With transition-state theory on HSE06-D3(BJ)//r2SCAN+rVV10, we obtain for isopropanol adsorbed on methylated amorphous SiO2 (a model of SiOCH), with 2.8 Si-CH3 and 1.4 OH per nm² (1.45 nm² cell) (remark: not checked against measurements; one patch of a glass that a learned potential made; the slab may have a lower form) a molecular desorption activation energy from the local Arrhenius slope at 250 °C of 0.73 eV, a decadic logarithm of the molecular desorption rate constant in s⁻¹ at 150 °C of 8.2, a decadic logarithm of the molecular desorption rate constant in s⁻¹ at 250 °C of 9.9, a decadic logarithm of the molecular desorption rate constant in s⁻¹ at 350 °C of 11.0 and a decadic logarithm of the molecular desorption rate constant in s⁻¹ at 450 °C of 11.8.
With LDA on r2SCAN+rVV10 geometries, we obtain for a free-standing (-101) film of 8 cation layers cut from monoclinic (P21/c) ZrO2 (with 3 NH3 taken up on each face per 35 Å² cell) (remark: not checked against measurements) a γ_surf (mean of both faces, relative to the crystal and free NH3 at 0 K) of 0.00 J m-2, an energy with respect to the bulk monoclinic (P21/c) phase and isolated NH3 at 0 K of 0.1 meV per cation and a ΔE per adsorbed NH3 with respect to the clean film (negative when adsorption is favored) of -1.116 eV.
Calculations on the aqueous SiCl3-Cl + F⁻ reaction (Si–Cl scission) (3 added explicit waters, c(etchant) = 1 mol/L, along the associative path) with ωB97M-V/C-PCM//B3LYP-D4 (remark: this method missed its lab check; the change with temperature is unreliable; rough, as its top isn't a saddle) yield a log10 k (Eyring, per bond, k in s⁻¹, 80 °C, 1 M etchant) of 5.1.
Calculations on tetragonal P42/nmc ZrO2 with Ca substituting 9.38% of the cation sites and charge-compensating vacancies on 4.69% of the O sites (0 GPa, Zr29Ca3O61 quasirandom supercell, single configuration) with LDA (remark: the same calculation in r2SCAN+rVV10 missed its lab check) yield an εr^S (static, mean) of 33.6, a minimum principal static dielectric constant (clamped, constant strain) of 28.2, a middle principal static relative permittivity at fixed strain of 32.6 and a maximum principal value of the clamped static dielectric tensor (constant strain) of 40.1.
With r2SCAN ΔSCF, we obtain for an O atom (of a hydroxyl; neighbours Ga at 1.98 Å (which has 5 O), Ga at 2.04 Å (5 O), Zn at 2.40 Å (5 O); H at 0.963 Å; 0.96 Å from the defect) at interstitial H (charge -1; as a hydroxyl; nearest metals Ga at 2.6 Å, Ga at 2.6 Å, Zn at 3.1 Å, Zn at 3.1 Å and Zn at 3.2 Å) in amorphous InGaZnO4 quenched at 3 K/ps (remark: a learned potential made the glass; metals trap two of the electrons, and in HSE06 such forms are almost never as stable as charge +1; includes a lasting rearrangement of the glass; without the cell's charged background, about 0.2 eV higher per unit of positive charge) an O 1s core-level binding energy shift relative to the O average in the defect-free film of 1.63 eV.
Calculations on the first transition state in the aqueous cleavage of the Si-H bond of Si(AsH2)(SiH3)(OH)-H (a cluster model of silicon with arsenic) by OH⁻ (3 further explicit waters, etchant at 1 mol/L, associative path; at this point: Si-O forms) with B3LYP-D4/C-PCM yield a Si–H_LG distance (LG: leaving group) of 1.510 Å, a magnitude of the imaginary frequency ν‡ of 139 cm-1, a Si-O distance (forming bond) of 2.414 Å and an entering group–reaction centre–leaving group angle of 176 deg.
Calculations on the removal of one surface atom as AuBr2(g) on initially bare Au(100), after adsorbing 11.9 Br per nm² (1.34 nm² cell) with RPBE//r2SCAN+rVV10 (remark: not checked against measurements; a rebuilt layer, which a real surface needn't reach; an upper bound) yield a removal energy at the easiest site found, with any ligands taken from the surface of 0.56 eV.
With rev-vdW-DF2//r2SCAN+rVV10, we obtain for the etch step (*Si)SiF3 + HCl(g) → *SiH + SiClF3(g) (HCl breaking the last Si-Si back bond; once the site has reacted with 2 HF) on Si(111) with one H on each top Si atom (1.15 nm² surface cell) (remark: r2SCAN+rVV10 missed its lab check on barriers; a higher saddle may lie on the way; other bonds change too) an activation barrier relative to the adsorbed state of 1.62 eV, a transition state energy with respect to the separated reactants of 1.44 eV and a transition-state energy relative to the adsorbed products of 2.06 eV.
Calculations on the reaction Al(C2H5)(Cp)* → Al(Cp)* + C2H5* on Al-terminated RuAl(100) with optB88-vdW//rev-vdW-DF2 (remark: this method puts whole depositions too far uphill) yield an energy change of the surface reaction, each species adsorbed on its own of 0.37 eV.
With r2SCAN + a Boltzmann size-effect model, we obtain for Pt2Si [I4/mmm] ((101) top surface, current along [010], single crystal with fully diffuse surfaces) (remark: not checked against measurements; its bulk resistivity comes from a calculation that missed its lab check) a resistivity at 295 K for a film thickness of 5 nm of 19.0 μΩ cm, a resistivity at 295 K for a film thickness of 10 nm of 12.5 μΩ cm and a resistivity at 295 K for a film thickness of 20 nm of 8.89 μΩ cm.
Calculations on the reaction H* → H(g) (desorption of a radical) at a surface Si atom on H-covered 4H-SiC(11-20) (1.07 nm² cell) with HSE06-D3(BJ)//r2SCAN+rVV10 (remark: not checked against measurements) yield an E_desorption of 3.94 eV.
With PBEsol ΔSCF on HSE06 geometries, we obtain for an O atom (bonded to 2 Si at 1.60 to 1.65 Å with an angle of 151°; 3.9 Å from the defect's centre; 0.9 Å into the amorphous SiO2 from the interface) at a Si dangling bond (backed by three Si, a centre of the Pb family) (charge 0; spin moment 1 μB; 0.8 Å into the Si from the interface) in a stack of SiO2-covered Si(111) (remark: atoms' shifts narrowly missed their lab check; one small model of the interface; the mean of any spin-split line) an O 1s binding energy shift with respect to the same atom without the defect of -0.02 eV.